Task: estimate the HSE06 result for Pca2₁ Hf0.5Zr0.5O2 with Al on 6.25% and W on 3.12% of the cation sites (stress-free, one quasi-random Zr15Hf14Al2WO64 cell, single domain, axis 1 the long one and 3 along the polarization as counted from fluorite) (remark: not checked against measurements).
Answer: effective thin-film piezoelectric constant d33,f, clamped in plane, along c -5.54 pm/V

Task: estimate the r2SCAN result for copper on the silicon sublattice at the Si core of a basal 90° Shockley partial in SiC (space group P6_3mc, No. 186) (4H polytype, Burgers vector 1/3⟨1-100⟩, line along ⟨11-20⟩, glide plane (0001), core structure: glide set, with the double-period reconstruction, one defect per 12.3 Å of line) (remark: this method missed its lab check in Si; the clean core has a lower form, which was corrected for).
Answer: Eb to the dislocation (Eb > 0 attractive), EF at midgap, q_core = 0, q_bulk = -1 2.45 eV, dislocation binding energy of the defect with charge +1, positive if attractive 3.42 eV, dislocation binding energy of the defect with charge 0, positive if attractive 2.79 eV, dislocation binding energy of the defect with charge -1, positive if attractive 2.46 eV and dislocation binding energy of the defect with charge -2, positive if attractive 1.70 eV

Q: What does PBEsol ΔSCF on r2SCAN+rVV10 geometries give for a surface Zn atom (bonded to 4 O; 1.1 Å below the adsorbate-free surface's top heavy atom) beside intact adsorbed MoF6 on amorphous InGaZnO4 with 6.9 OH groups/nm² (coverage 0.86 per nm²) (remark: its lab check passed, but had no case like this; one small patch, and a learned potential made the glass; the surface is metastable, as it has a lower form; at best metastable, as a reacted form is lower; a bond of the surface opens)?
A: The Zn 2p3/2 BE shift from the substrate signal is 1.02 eV.

Q: What does PBEsol ΔSCF on r2SCAN geometries give for Al on Zn's site next to Sn on Zn's site in wurtzite ZnO (space group P63mc) (charge +1, atom: O with 1 Al at 1.76 Å, 2 Zn at 2.00 Å and 1 Sn at 2.39 Å, 1.8 Å from the defect) (remark: such values missed their lab check)?
A: The change in oxygen 1s binding energy from its perfect-crystal value is 0.19 eV.